DFT results

When Co5Ru (Amm2, no. 38) is calculated with r2SCAN, the calculated bandgap is 0.00 eV.

When La3SbO3 (C2/m) is calculated with HSE06, the calculated bandgap is 1.27 eV.